First-principles data

1. Heusler Fe2MnSi: v2-sregTM DOS near E_F (about ±0.2 eV) 0.977 states/eV per atom, mean Fermi speed 1.336 10⁵ m/s, spin polarisation in the vicinity of the Fermi level 99.10 %, largest local magnetic moment (spin contribution) 2.415 Bohr magnetons
2. trigonal Al3CoCuNi in #156, +1.6% (11-20) biaxial strain: HSE06 hybrid DFT DOS near E_F (about ±0.2 eV) 0.267 states/eV per atom
3. B19 PtV, +4.5% uniaxial deformation along [001]: HSE06 hybrid DFT DOS near E_F (about ±0.2 eV) 0.831 states/eV per atom, mean Fermi speed 4.013 10⁵ m/s, energy difference ΔE with respect to the unstrained lattice 21.01 meV atom⁻¹, uniaxial stress (+ tensile, − compressive) 10.30 GPa
4. B2 AlNi in #221: DFT-LDA DOS near E_F (about ±0.2 eV) 0.397 states/eV per atom, mean Fermi speed 7.220 10⁵ m/s
5. orthorhombic B2NiPr in #38, using the PrNiC2 cell parameters: r2SCAN meta-GGA (remark: doubtful: the run may have ended in a false, metastable or unconverged electronic or spin state) DOS near E_F (about ±0.2 eV) 1.886 states/eV per atom, mean Fermi speed 0.932 10⁵ m/s, spin polarisation in the vicinity of the Fermi level 74.23 %
6. rhombohedral Ba2CoGa in #160: rev-vdW-DF2 DOS near E_F (about ±0.2 eV) 1.185 states/eV per atom
7. monoclinic Al4NbW3 in #6, using the Ti3NbAl4 cell parameters: HSE12+SOC DOS near E_F (about ±0.2 eV) 0.360 states/eV per atom
8. Zr2Ag3 in P4/nmm, +2% biaxial strain in the (100) plane: r2SCAN+SOC DOS near E_F (about ±0.2 eV) 0.563 states/eV per atom